RPBE on rescaled r2SCAN geometries predicts that a free-standing 0.71 nm thick (111) film of Al-Sc compound Al3Sc (space group Pm-3m) (slab of 3 atomic layers, ordered O adlayer (3.5 atoms/nm²) on the top surface, 300 K, transport along [1-21]) (remark: not checked against measurements) has a bulk-normalized conductivity (CRTA, same τ as bulk) of 0.338.